Crystal; Space group; Method; Remark; Energy difference ΔE with respect to the C2/m phase [meV per atom]
Bi; No. 229; DFT-PBEsol; doubtful: it includes the strain energy of another functional's geometry; 52.67
ordered Ga0.5Al0.5N; No. 156; SCAN; doubtful: it includes the strain energy of another functional's geometry; -193.4
AlTa; No. 187; DFT-PBE; doubtful: it includes the strain energy of another functional's geometry; -71.04
NbAs2; Pa-3; DFT-PBEsol; doubtful: it includes the strain energy of another functional's geometry; 776.6
Ga2O3; No. 148; GFN1-xTB (tight binding); -; 154.6
Mn2P2O7; No. 14; DFT-PBEsol; "not the ground state; doubtful: it includes the strain energy of another functional's geometry"; 0.33
ordered Mg0.5Zn0.5O; No. 166; PET-MAD-S 1.6 (machine-learned potential); -; 1.38
ordered Hf0.5Zr0.5O2; No. 88; WC; doubtful: it includes the strain energy of another functional's geometry; -17.73